Compound  Space group  Case  Functional  Remark  Result
SiO2 on Si0.75Ge0.25(001) strained to Si  -  O atom (bonded to 2 Si at 1.60 to 1.61 Å with an angle of 146°; 3.8 Å from the defect's centre; 5.6 Å into the amorphous SiO2 from the interface) at interstitial H (charge -1; 4.3 Å into the amorphous SiO2 from the interface) in a stack  hybrid DFT (HSE06)  one small model of the interface; the alloy is an ordered stand-in  q_IAO(O) in the ground state -0.92 e
Si  Fd-3m  Sb on Si's site at the coherent twin boundary on (111), charge +1  r2SCAN (VASP)  not checked against measurements  E_seg at the site nearest the fault plane, negative for binding -0.050 eV
carbon-bridged OSG (SiCOH) with bridging CH2:O = 1:3 (model Si32C16O48H32)  -  reaction Si-O + HBr → Si-Br + H-O of one molecule with one Si-O bond, at one 1.62 Å bond picked as typical, with the attacked Si bonded to 4 O, and the leaving O to 2 Si at an angle of 136° to the bond  r2SCAN on r2SCAN+rVV10 geometries  barely checked against measurements; the glass is a bond-switching model; probably about 0.2 eV too low, to judge by coupled cluster on molecules; the attacked bond doesn't fully break  relative TS energy ΔETS (w.r.t. the gas-phase reactant and guest-free glass) 1.72 eV; transition-state energy above the molecule's lowest state beside the bond 1.07 eV
isolated neutral P–Nb atom pair  -  lowest electronic state found, relative to the separate atoms  scalar-relativistic PBE0  not checked against measurements  interatomic potential energy U(r) at r = 1.1 Å 69.79 eV; interatomic potential energy U(r) at r = 1.2 Å 44.00 eV; interatomic potential energy U(r) at r = 1.3 Å 27.37 eV; interatomic potential energy U(r) at r = 1.4 Å 16.57 eV; interatomic potential energy U(r) at r = 1.5 Å 9.176 eV; interatomic potential energy U(r) at r = 1.6 Å 4.029 eV
isolated neutral Ti–Br atom pair  -  lowest electronic state found, head-on collision, by centre-of-mass energy  scalar-relativistic LDA  not checked against measurements  minimum interatomic separation R_min in a collision at 1000 eV 0.545 Å; minimum interatomic separation R_min in a collision at 3000 eV 0.3801 Å
quartz (silicon(IV) oxide)  P3_221, trigonal  Sb at the Si position (Sb_Si), charge 0, spin 1/2, about C1 symmetry, nucleus: Sb with 4 O at 1.90 to 1.99 Å, part of the defect and with the most spin  r2SCAN on HSE06 geometries  the isotropic part lacks core polarization; in a test radical the isotropic part was over 25% off the all-electron value  isotropic part of the ¹²¹Sb hyperfine tensor 9829 MHz; axial component (A∥ − A_iso)/2 of the antimony-121 hyperfine tensor 133 MHz
non-crystalline In–Ga–Zn oxide with [In]:[Ga]:[Zn] = 2:1:1  -  O atom (bonded to 3 In; 3.58 Å from the defect) at an O vacancy holding one H (charge -1; as H on metal; the missing O was bonded to 1 In, 1 Ga and 1 Zn; nearest metals In at 2.2 Å, In at 2.6 Å, Ga at 3.3 Å, Zn at 3.6 Å and Ga at 3.8 Å)  LAK on r2SCAN geometries  such values missed their lab check; a learned potential made the glass; it may ionize in a larger cell; metals trap two of the electrons, and in HSE06 such forms are almost never as stable as charge +1; includes a lasting rearrangement of the glass  ¹⁷O C_Q 5.58 MHz
a free-standing (10-10) film of 6 cation layers cut from wurtzite (P63mc) ZnO  -  2×1 cell, with 3 H2O taken up on each face per 34 Å² cell  one-shot HSE06 on r2SCAN+rVV10 orbitals and geometries  this method missed its lab check; some molecules are loosely bound and turn easily; sensitive to the arrangement of H; the k-mesh can miss a band edge  ionisation energy I from bulk Ev (mean of top and bottom faces) 7.20 eV
adsorbed layer of C6H6 on Si-terminated C54-TiSi2(111)  -  1.82 nm² cell  rev-vdW-DF2  -  work function for an areal density of 2.2 adsorbates per nm² 4.34 eV; q_Bader per adsorbate (average, 2.2 nm⁻²) -0.02 e; work function for an areal density of 3.3 adsorbates per nm² 4.25 eV; q_Bader per adsorbate (average, 3.3 nm⁻²) -0.23 e
decomposition of surface-bound HCOOH to surface-bound HCOO and hydrogen adatom on Mo(110)  -  -  optB88-vdW//rev-vdW-DF2  the same calculation in rev-vdW-DF2 missed its lab check  activation energy (Ea) relative to the adsorbed reactant state 0.68 eV; TS energy vs. gas-phase reactant -1.04 eV
Σ81 (778)[1-10] symmetric tilt grain boundary in bcc Ta  -  -  DFT (r2SCAN)  not checked against measurements  bulk cleavage energy on the grain boundary planes 5.94 J/m^2
aminated (001) surface of monoclinic HfO2 with bridging NH2 and OH densities of 3.8 and 3.8 nm⁻², respectively  -  reaction BuSH → SBu* + H* (by S-H scission; BuSH = butanethiol), 1.06 nm² cell, gas at 10 Pa  transition-state theory on rev-vdW-DF2//r2SCAN+rVV10  this method missed its lab check on sticking probabilities; the slab has a lower form; with estimated vibrations  log k (base 10, k in s⁻¹) for the surface reaction from the adsorbed state at 250 °C 10.3